When Cu2GeS3 (Cmc21) is calculated with r²SCAN, the ε_∞ is 10.3, the ε_ion is 2.15, the refractive index is 3.20, the birefringence magnitude is 0.229, the below-bandgap Fresnel reflectance is 0.275 and the electronic dipole polarizability is 19.8 Å³ per formula unit.
When IrTaO4 (I41md) is calculated with r²SCAN, the ε_∞ is 7.79, the ε_ion is 15.3, the refractive index is 2.79, the birefringence magnitude is 0.019, the below-bandgap Fresnel reflectance is 0.223 and the electronic dipole polarizability is 11.3 Å³ per formula unit.
We ran HSE06 on BaTaO2N (P4/mmm) and found that its ε_∞ is 7.05, its refractive index is 2.66, its birefringence magnitude is 0.783, its below-bandgap Fresnel reflectance is 0.205 and its electronic dipole polarizability is 11.0 Å³ per formula unit.
We ran r²SCAN on RbGeB3O7 (Pna21) and found that its ε_∞ is 2.47, its ε_ion is 3.01, its refractive index is 1.57, its birefringence magnitude is 0.037, its below-bandgap Fresnel reflectance is 0.049 and its electronic dipole polarizability is 12.2 Å³ per formula unit.
When SnGeO3 (R-3) is calculated with r²SCAN and r²SCAN+rVV10, the ε_∞ is 4.43, the ε_ion is 5.38, the refractive index is 2.10, the birefringence magnitude is 0.061, the below-bandgap Fresnel reflectance is 0.127 and the electronic dipole polarizability is 9.30 Å³ per formula unit.
We ran HSE06 on Ba2SiSe2S2 (P21/m) and found that its ε_∞ is 4.72, its refractive index is 2.17, its birefringence magnitude is 0.047, its below-bandgap Fresnel reflectance is 0.136 and its electronic dipole polarizability is 26.2 Å³ per formula unit.
We ran HSE06 on CuZrNS (R-3m) and found that its ε_∞ is 8.45, its refractive index is 2.91, its birefringence magnitude is 0.139, its below-bandgap Fresnel reflectance is 0.238 and its electronic dipole polarizability is 9.70 Å³ per formula unit.
When Sr2Ag(BO3)2 (C2/m) is calculated with HSE06, the ε_∞ is 4.08, the refractive index is 2.02, the birefringence magnitude is 0.630, the below-bandgap Fresnel reflectance is 0.114 and the electronic dipole polarizability is 16.8 Å³ per formula unit.
We ran HSE06 on Sr3Sc2O6 (I4/mmm) and found that its ε_∞ is 3.52, its refractive index is 1.88, its birefringence magnitude is 0.004, its below-bandgap Fresnel reflectance is 0.093 and its electronic dipole polarizability is 18.0 Å³ per formula unit.
When BaSrNb4O12 (P4/mmm) is calculated with r²SCAN (remark: has imaginary modes), the ε_∞ is 5.78, the refractive index is 2.40, the birefringence magnitude is 0.000, the below-bandgap Fresnel reflectance is 0.170, the electronic dipole polarizability is 36.9 Å³ per formula unit and the max. polar LO freq. is 855 cm-1. In experiments on Ba0.5Sr0.5Nb2O6 (alloy, P4bm), the refractive index is 2.2734 (single crystal, at 632.8 nm, along c, 298 K) and the size of the birefringence is 0.039 (single crystal, at 632.8 nm, 298 K).
When La3SnO6 (R-3) is calculated with r²SCAN (remark: has imaginary modes), the ε_∞ is 4.31, the refractive index is 2.08, the birefringence magnitude is 0.043, the below-bandgap Fresnel reflectance is 0.122, the electronic dipole polarizability is 21.9 Å³ per formula unit and the max. polar LO freq. is 565 cm-1.
When SrMnTeO6 (P312) is calculated with r²SCAN+U and HSE06, the ε_∞ is 3.84, the ε_ion is 6.22, the refractive index is 1.96, the birefringence magnitude is 0.342, the below-bandgap Fresnel reflectance is 0.105 and the electronic dipole polarizability is 14.1 Å³ per formula unit.